| Crystal | Space group | System | Method | Remark | Result |
|---|---|---|---|---|---|
| AgGa2AsSe2 | F222, orthorhombic | - | PET-OMat-S (machine-learned potential) | - | bulk modulus B 52 GPa |
| gamma-GaSe | R3m | In substituting for Ga (site 2 of 2), 1 in 14 | HSE06+D3(BJ) | doubtful: it includes the strain energy of another functional's geometry | substitutional energy 0.25 eV |